DFT results

Within r2SCAN + T-matrix and Boltzmann transport, a C-for-B substitution in cubic BAs (F-43m, No. 216) (charge state q = 0, spin S = 1/2) (remark: this method missed its lab check; leaves out scattering by the defect's spin or reorientation; rough, as its electronic state depends on the k-points; sensitive to a small gap between the defect's levels) is found to have a critical defect density nc for a 10% loss of lattice thermal conductivity (LTC) at room temperature of 1.1e+18 cm⁻³ and a critical defect density nc for a 50% loss of lattice thermal conductivity (LTC) at room temperature of 1.1e+19 cm⁻³.